Simulation summary

La3Sb5Te12 [R3m] | HSE06 with spin-orbit coupling | spin splitting at the conduction edge in HSE06: 131 meV | Rashba coefficient of the conduction edge in HSE06: 3.11 eV Å | share of Rashba's pattern in the conduction edge's spins in HSE06: 100 % | share of the conduction edge's spins on one axis in HSE06: 50 % | overall share of the conduction edge's spins on one axis in HSE06: 50 % | valley splitting of the valence edge in HSE06: 0.000 meV
K8Sr4Hg4BiSb3As4 [Pm] | HSE06 with spin-orbit coupling | spin splitting at the conduction edge in HSE06: 47 meV | linear coefficient of the conduction edge's spin splitting in HSE06: 1.99 eV Å | share of Rashba's pattern in the conduction edge's spins in HSE06: 76 % | share of the conduction edge's spins on one axis in HSE06: 93 % | overall share of the conduction edge's spins on one axis in HSE06: 92 % | valley splitting of the valence edge in HSE06: 0.000 meV